Simulation summary

La substituting for Y (next to 1 C, 2 P and 3 S) in Y8CP3S4 in R-3m (1 in 16) was studied in HSE06, where its substitution energy equals 0.27 eV. Pd2AuBi4 in #166 was studied in r2SCAN+SOC, where its DOS near E_F (about ±0.2 eV) equals 0.380 states/eV per atom. Sc4ZrRu5 in #123 was studied in LDA, where its DOS near E_F (about ±0.2 eV) equals 0.825 states/eV per atom. NbRh in P4/mmm was studied in OFR2, where its DOS near E_F (about ±0.4 eV) equals 0.883 states/eV per atom. A (110) film of Sr2Ir (about 8 Å thick) was studied in mBEEF, where its work function Φ equals 2.83 eV. the CaLa4Ag5(110) surface in #123 (d_slab = 7.8 Å) was studied in HSE06, where its DOS near E_F (about ±0.2 eV) equals 0.740 states/eV per atom. Within r2SCAN+rVV10, the SrCa2Al(110) surface in #99 (d_slab = 5.4 Å) is found to have a γ_surf of 0.60 J/m2. BaIrAs2 in #63 was studied in LDA, where its DOS near E_F (about ±0.2 eV) equals 0.433 states/eV per atom. Within SevenNet-l3i5 (machine-learned potential), Ir5Rh4 in #71 is found to have a volume per atom of 14.5 Å³/atom. the SrLaIn(10-10) surface in #194 (d_slab = 9.7 Å) was studied in r²SCAN, where its γ_surf equals 1.03 J/m2. Within rVV10, LaIBr in #11 is found to have a volume per atom of 37.1 Å³/atom. Within r2SCAN+SOC, substitutional tantalum on the zirconium site (TaZr) (14-fold site) in Zr4In2N in #141 (1 in every 16 substituted) is found to have a DOS near E_F (about ±0.4 eV) of 0.559 states/eV per atom.